Q: What does r2SCAN meta-GGA give for ordered FeSi₃.₅Ge₀.₅As₁.₅P₂.₅ (space group P1, no. 1)?
A: The formation energy per atom is -0.2 eV atom⁻¹.